ReSSe (P-3m1); PBE+D3(BJ); electronic density of states near the Fermi level (within about 0.2 eV): 0.631 states/eV per atom; Voigt–Reuss–Hill shear modulus: 30.35 GPa; Hill-averaged Young's modulus: 76.74 GPa; c11: 131.0 GPa; c12: -2.63 GPa; c13: 41.37 GPa
CeB3C3 (R3m); LDA (remark: doubtful); electronic density of states near the Fermi level (within about 0.2 eV): 0.510 states/eV per atom
SnSi4Ge5 (R3m), -3% biaxial strain in the (0001) plane, other dimensions held; LDA; electronic density of states near the Fermi level (within about 0.2 eV): 0.094 states/eV per atom
Cu2TlTe2 (I4/mmm); PBEsol; electronic density of states near the Fermi level (within about 0.2 eV): 0.346 states/eV per atom